DFT results

At the HSE06 level, Cr1 F6 Ga1 (P3) shows a volume of 12.3 Å³/atom.